DFT results

wurtzite AlN, W substitutional on Al, charge +2, spin 1/2, about Cs symmetry, nucleus: Al with 4 N at 1.86 to 1.95 Å, 3.21 Å from the atom with the most spin, mean of 2 alike / r²SCAN on HSE06 geometries / aluminum-27 nuclear quadrupole coupling eQV_zz/h 7.00 MHz / Voronoi spin population of the atom 0.006 electrons